Simulation summary

## N_O defect in a-In-Ga-Zn-O with a cation ratio of In:Ga:Zn = 1:3:2, where the removed O had bonds to Ga (1.85 Å), In (2.06 and 2.12 Å) and Zn (2.47 Å)
HSE06 (relaxed in HSE06) results
remark: a learned potential made the glass; not checked against measurements, and a related check on crystals missed; one site in one model
reaction energy of filling the O vacancy (negative if favourable) (from ½N2, charge 0 when empty and -1 when filled, Fermi level at the conduction band minimum): 0.23 eV
reaction energy of filling the O vacancy (negative if favourable) (from ½N2, charge +2 when empty and -1 when filled, Fermi level at the conduction band minimum): -1.02 eV

## one N atom replacing one O atom in amorphous In-Ga oxide (In:Ga atomic ratio 1:1), O site originally coordinated by Ga (1.83 Å) and two In (2.11 and 2.16 Å)
DFT (r2SCAN) results
remark: a learned potential made the glass; not checked against measurements, and a related check on crystals missed; one site in one model
reaction energy of filling the O vacancy (negative if favourable) (from ½N2, charge 0 when empty and -1 when filled, Fermi level at the conduction band minimum): -0.04 eV
reaction energy of filling the O vacancy (negative if favourable) (from ½N2, charge +2 when empty and -1 when filled, Fermi level at the conduction band minimum): -0.47 eV

## F_O defect in a-In-Ga-Zn-O with a cation ratio of In:Ga:Zn = 2:1:2, O site, original bond lengths 2.01 Å (Zn) and 2.08, 2.19, 2.24 Å (In)
hybrid DFT (HSE06) results
remark: a learned potential made the glass; not checked against measurements; one site in one model
reaction energy of filling the O vacancy (negative if favourable) (from ½F2, charge 0 when empty and +1 when filled, Fermi level at the conduction band minimum): -4.03 eV
reaction energy of filling the O vacancy (negative if favourable) (from ½F2, charge +2 when empty and +1 when filled, Fermi level at the conduction band minimum): -5.34 eV

## N occupying the oxygen site in underdense a-InGaZnO4 (ρ = 4.75 g cm⁻³), O site coordinated by one Ga (1.88 Å), one Zn (2.01 Å) and two In (2.26, 2.45 Å) in the pristine host
HSE06 (relaxed in HSE06) results
remark: a learned potential made the glass; not checked against measurements, and a related check on crystals missed; one site in one model
reaction energy of filling the O vacancy (negative if favourable) (from ½N2, charge 0 when empty and -1 when filled, Fermi level at the conduction band minimum): -0.67 eV
reaction energy of filling the O vacancy (negative if favourable) (from ½N2, charge +2 when empty and -1 when filled, Fermi level at the conduction band minimum): -0.85 eV

## F on O's site in amorphous In-Ga-Zn oxide (In:Ga:Zn = 2:1:3), at an O site originally bonded to Zn at 1.98 Å, Zn at 2.08 Å, In at 2.17 Å, In at 2.22 Å
DD-PBE0 results
remark: a learned potential made the glass; not checked against measurements; one site in one model
reaction energy of filling the O vacancy (negative if favourable) (from ½F2, charge 0 when empty and +1 when filled, Fermi level at the conduction band minimum): -4.70 eV
reaction energy of filling the O vacancy (negative if favourable) (from ½F2, charge +2 when empty and +1 when filled, Fermi level at the conduction band minimum): -5.06 eV

## Cl_O defect in a-In-Ga-Zn-O with a cation ratio of In:Ga:Zn = 2:1:1, in place of an O atom that had two Ga neighbors at 1.83 and 1.84 Å and one Zn neighbor at 2.03 Å
HISS results
remark: a learned potential made the glass; not checked against measurements; one site in one model
reaction energy of filling the O vacancy (negative if favourable) (from ½Cl2, charge 0 when empty and +1 when filled, Fermi level at the conduction band minimum): -1.53 eV
reaction energy of filling the O vacancy (negative if favourable) (from ½Cl2, charge +2 when empty and +1 when filled, Fermi level at the conduction band minimum): -1.38 eV

## N_O defect in a-In-Ga-Zn-O with a cation ratio of In:Ga:Zn = 3:1:1, in place of an O atom that had two Ga neighbors at 1.85 and 1.95 Å and one In neighbor at 2.16 Å
DD-PBE0 results
remark: a learned potential made the glass; not checked against measurements, and a related check on crystals missed; one site in one model
reaction energy of filling the O vacancy (negative if favourable) (from ½N2, charge 0 when empty and -1 when filled, Fermi level at the conduction band minimum): 0.62 eV
reaction energy of filling the O vacancy (negative if favourable) (from ½N2, charge +2 when empty and -1 when filled, Fermi level at the conduction band minimum): 2.38 eV

## F on O's site in amorphous In-Ga oxide (In:Ga = 3:1), at an O site originally bonded to Ga at 2.01 Å, In at 2.07 Å, In at 2.08 Å, In at 2.28 Å
HSE06 (relaxed in HSE06) results
remark: a learned potential made the glass; not checked against measurements; one site in one model
reaction energy of filling the O vacancy (negative if favourable) (from ½F2, charge 0 when empty and +1 when filled, Fermi level at the conduction band minimum): -3.91 eV
reaction energy of filling the O vacancy (negative if favourable) (from ½F2, charge +2 when empty and +1 when filled, Fermi level at the conduction band minimum): -3.40 eV

## N_O defect in a-In-Ga-Zn-O with a cation ratio of In:Ga:Zn = 1:2:1, in place of an O atom that had two Zn neighbors at 1.87 and 1.91 Å and one In neighbor at 1.99 Å
DD-PBE0 results
remark: a learned potential made the glass; not checked against measurements, and a related check on crystals missed; one site in one model
reaction energy of filling the O vacancy (negative if favourable) (from ½N2, charge 0 when empty and -1 when filled, Fermi level at the conduction band minimum): -0.03 eV
reaction energy of filling the O vacancy (negative if favourable) (from ½N2, charge +2 when empty and -1 when filled, Fermi level at the conduction band minimum): -2.05 eV

## F on O's site in amorphous In-Ga-Zn oxide (In:Ga:Zn = 3:2:1), mean over sites
HISS results
remark: a learned potential made the glass; not checked against measurements
reaction energy of filling the O vacancy (negative if favourable) (from ½F2, charge 0 when empty and +1 when filled, Fermi level at the conduction band minimum): -4.68 eV
reaction energy of filling the O vacancy (negative if favourable) (from ½F2, charge +2 when empty and +1 when filled, Fermi level at the conduction band minimum): -5.15 eV

## Cl on O's site in amorphous Ga-Zn oxide (Ga:Zn = 2:1), at an O site originally bonded to Ga at 1.85 Å, Ga at 2.03 Å, Zn at 2.12 Å, Zn at 2.15 Å
DFT (r2SCAN) results
remark: a learned potential made the glass; not checked against measurements; one site in one model
reaction energy of filling the O vacancy (negative if favourable) (from ½Cl2, charge 0 when empty and +1 when filled, Fermi level at the conduction band minimum): -2.28 eV
reaction energy of filling the O vacancy (negative if favourable) (from ½Cl2, charge +2 when empty and +1 when filled, Fermi level at the conduction band minimum): -2.49 eV

## one F atom replacing one O atom in amorphous Ga-Zn oxide (Ga:Zn atomic ratio 1:5), O site, first-shell Zn at 1.96, 2.00, 2.02 and 2.03 Å in the undefected cell
HSE06 (relaxed in HSE06) results
remark: a learned potential made the glass; not checked against measurements; one site in one model
reaction energy of filling the O vacancy (negative if favourable) (from ½F2, charge 0 when empty and +1 when filled, Fermi level at the conduction band minimum): -3.84 eV
reaction energy of filling the O vacancy (negative if favourable) (from ½F2, charge +2 when empty and +1 when filled, Fermi level at the conduction band minimum): -5.09 eV

## F_O defect in a-In-Ga-Zn-O with a cation ratio of In:Ga:Zn = 4:1:1, O site, first-shell In at 2.05, 2.18, 2.26 and 2.46 Å in the undefected cell
hybrid DFT (HSE06) results
remark: a learned potential made the glass; not checked against measurements; one site in one model
reaction energy of filling the O vacancy (negative if favourable) (from ½F2, charge 0 when empty and +1 when filled, Fermi level at the conduction band minimum): -4.91 eV
reaction energy of filling the O vacancy (negative if favourable) (from ½F2, charge +2 when empty and +1 when filled, Fermi level at the conduction band minimum): -3.90 eV

## F_O defect in a-In-Ga-Zn-O with a cation ratio of In:Ga:Zn = 5:1:6, on the oxygen site formerly bound to zinc at 1.99 and 2.12 Å and to indium at 2.05 and 2.31 Å
hybrid DFT (HSE06) results
remark: a learned potential made the glass; not checked against measurements; one site in one model
reaction energy of filling the O vacancy (negative if favourable) (from ½F2, charge 0 when empty and +1 when filled, Fermi level at the conduction band minimum): -4.41 eV
reaction energy of filling the O vacancy (negative if favourable) (from ½F2, charge +2 when empty and +1 when filled, Fermi level at the conduction band minimum): -4.88 eV

## one N atom replacing one O atom in amorphous Ga-Zn oxide (Ga:Zn atomic ratio 1:1), O site, original bond lengths 1.83 Å (Ga) and 1.97, 2.07, 2.31 Å (Zn)
HISS results
remark: a learned potential made the glass; not checked against measurements, and a related check on crystals missed; one site in one model
reaction energy of filling the O vacancy (negative if favourable) (from ½N2, charge 0 when empty and -1 when filled, Fermi level at the conduction band minimum): -0.84 eV
reaction energy of filling the O vacancy (negative if favourable) (from ½N2, charge +2 when empty and -1 when filled, Fermi level at the conduction band minimum): -3.47 eV

## N on O's site in amorphous In-Zn oxide (In:Zn = 1:2), at an O site originally bonded to In at 2.11 Å, In at 2.13 Å, In at 2.26 Å, In at 2.32 Å
DFT (r2SCAN) results
remark: a learned potential made the glass; not checked against measurements, and a related check on crystals missed; one site in one model
reaction energy of filling the O vacancy (negative if favourable) (from ½N2, charge 0 when empty and -1 when filled, Fermi level at the conduction band minimum): 0.73 eV
reaction energy of filling the O vacancy (negative if favourable) (from ½N2, charge +2 when empty and -1 when filled, Fermi level at the conduction band minimum): 0.89 eV

## one F atom replacing one O atom in amorphous In-Zn oxide (In:Zn atomic ratio 2:1), O site, first-shell In at 2.07, 2.15, 2.23 and 2.52 Å in the undefected cell
DD-PBE0 results
remark: a learned potential made the glass; not checked against measurements; one site in one model
reaction energy of filling the O vacancy (negative if favourable) (from ½F2, charge 0 when empty and +1 when filled, Fermi level at the conduction band minimum): -3.95 eV
reaction energy of filling the O vacancy (negative if favourable) (from ½F2, charge +2 when empty and +1 when filled, Fermi level at the conduction band minimum): -4.81 eV

## Cl occupying the oxygen site in a-In2O3, O site, first-shell In at 2.12, 2.15, 2.17 and 2.47 Å in the undefected cell
HSE06 (relaxed in HSE06) results
remark: a learned potential made the glass; not checked against measurements; one site in one model
reaction energy of filling the O vacancy (negative if favourable) (from ½Cl2, charge 0 when empty and +1 when filled, Fermi level at the conduction band minimum): -2.04 eV
reaction energy of filling the O vacancy (negative if favourable) (from ½Cl2, charge +2 when empty and +1 when filled, Fermi level at the conduction band minimum): -1.31 eV

## N on O's site in amorphous In-Ga-Zn oxide (In:Ga:Zn = 10:1:1), at an O site originally bonded to In at 2.01 Å, In at 2.12 Å, In at 2.14 Å
HSE06 (relaxed in HSE06) results
remark: a learned potential made the glass; not checked against measurements, and a related check on crystals missed; one site in one model
reaction energy of filling the O vacancy (negative if favourable) (from ½N2, charge 0 when empty and -1 when filled, Fermi level at the conduction band minimum): 1.77 eV
reaction energy of filling the O vacancy (negative if favourable) (from ½N2, charge +2 when empty and -1 when filled, Fermi level at the conduction band minimum): 1.41 eV

## N on O's site in amorphous In-Zn oxide (In:Zn = 1:1), at an O site originally bonded to Zn at 1.97 Å, In at 2.17 Å, In at 2.17 Å, In at 2.22 Å
hybrid DFT (HSE06) results
remark: a learned potential made the glass; not checked against measurements, and a related check on crystals missed; one site in one model
reaction energy of filling the O vacancy (negative if favourable) (from ½N2, charge 0 when empty and -1 when filled, Fermi level at the conduction band minimum): 0.92 eV
reaction energy of filling the O vacancy (negative if favourable) (from ½N2, charge +2 when empty and -1 when filled, Fermi level at the conduction band minimum): 1.54 eV

## Cl_O defect in a-In-Ga-Zn-O with a cation ratio of In:Ga:Zn = 4:2:3, on a threefold-coordinated O site with In neighbors at 2.05, 2.10 and 2.11 Å in the pristine host
DD-PBE0 results
remark: a learned potential made the glass; not checked against measurements; one site in one model
reaction energy of filling the O vacancy (negative if favourable) (from ½Cl2, charge 0 when empty and +1 when filled, Fermi level at the conduction band minimum): -1.01 eV
reaction energy of filling the O vacancy (negative if favourable) (from ½Cl2, charge +2 when empty and +1 when filled, Fermi level at the conduction band minimum): -2.20 eV

## F on O's site in amorphous In-Ga oxide (In:Ga = 1:2), at an O site originally bonded to Ga at 1.84 Å, Ga at 1.88 Å, In at 2.17 Å
HSE06 (relaxed in HSE06) results
remark: a learned potential made the glass; not checked against measurements; one site in one model
reaction energy of filling the O vacancy (negative if favourable) (from ½F2, charge 0 when empty and +1 when filled, Fermi level at the conduction band minimum): -4.47 eV
reaction energy of filling the O vacancy (negative if favourable) (from ½F2, charge +2 when empty and +1 when filled, Fermi level at the conduction band minimum): -3.16 eV

## one N atom replacing one O atom in amorphous In-Ga oxide (In:Ga atomic ratio 1:5), in place of an O atom that had two Ga neighbors at 1.87 and 1.89 Å and one In neighbor at 2.13 Å
DFT (r2SCAN) results
remark: a learned potential made the glass; not checked against measurements, and a related check on crystals missed; one site in one model
reaction energy of filling the O vacancy (negative if favourable) (from ½N2, charge 0 when empty and -1 when filled, Fermi level at the conduction band minimum): -0.69 eV

## N on O's site in amorphous Ga-Zn oxide (Ga:Zn = 5:1), at an O site originally bonded to Ga at 1.87 Å, Ga at 1.93 Å, Ga at 1.95 Å
HISS results
remark: a learned potential made the glass; not checked against measurements, and a related check on crystals missed; one site in one model
reaction energy of filling the O vacancy (negative if favourable) (from ½N2, charge 0 when empty and -1 when filled, Fermi level at the conduction band minimum): -1.39 eV
reaction energy of filling the O vacancy (negative if favourable) (from ½N2, charge +2 when empty and -1 when filled, Fermi level at the conduction band minimum): -2.87 eV

## N on O's site in amorphous In-Ga-Zn oxide (In:Ga:Zn = 2:3:1), at an O site originally bonded to Ga at 1.83 Å, In at 2.01 Å, In at 2.33 Å
DD-PBE0 results
remark: a learned potential made the glass; not checked against measurements, and a related check on crystals missed; one site in one model
reaction energy of filling the O vacancy (negative if favourable) (from ½N2, charge 0 when empty and -1 when filled, Fermi level at the conduction band minimum): 0.42 eV
reaction energy of filling the O vacancy (negative if favourable) (from ½N2, charge +2 when empty and -1 when filled, Fermi level at the conduction band minimum): -2.32 eV

## F on O's site in amorphous In-Ga-Zn oxide (In:Ga:Zn = 5:1:3), at an O site originally bonded to Zn at 1.91 Å, Zn at 1.98 Å, In at 2.16 Å, In at 2.23 Å
hybrid DFT (HSE06) results
remark: a learned potential made the glass; not checked against measurements; one site in one model
reaction energy of filling the O vacancy (negative if favourable) (from ½F2, charge 0 when empty and +1 when filled, Fermi level at the conduction band minimum): -4.41 eV
reaction energy of filling the O vacancy (negative if favourable) (from ½F2, charge +2 when empty and +1 when filled, Fermi level at the conduction band minimum): -3.76 eV

## Cl_O defect in a-In-Ga-Zn-O with a cation ratio of In:Ga:Zn = 1:1:2, local environment of the original O: three Zn–O bonds (1.93, 2.01, 2.11 Å), one In–O bond (2.08 Å)
DFT (r2SCAN) results
remark: a learned potential made the glass; not checked against measurements; one site in one model
reaction energy of filling the O vacancy (negative if favourable) (from ½Cl2, charge 0 when empty and +1 when filled, Fermi level at the conduction band minimum): -1.94 eV
reaction energy of filling the O vacancy (negative if favourable) (from ½Cl2, charge +2 when empty and +1 when filled, Fermi level at the conduction band minimum): -2.14 eV

## F on O's site in amorphous In-Ga-Zn oxide (In:Ga:Zn = 1:3:6), at an O site originally bonded to Ga at 1.82 Å, Ga at 1.90 Å, Zn at 2.02 Å
hybrid DFT (HSE06) results
remark: a learned potential made the glass; not checked against measurements; one site in one model
reaction energy of filling the O vacancy (negative if favourable) (from ½F2, charge 0 when empty and +1 when filled, Fermi level at the conduction band minimum): -4.14 eV
reaction energy of filling the O vacancy (negative if favourable) (from ½F2, charge +2 when empty and +1 when filled, Fermi level at the conduction band minimum): -4.77 eV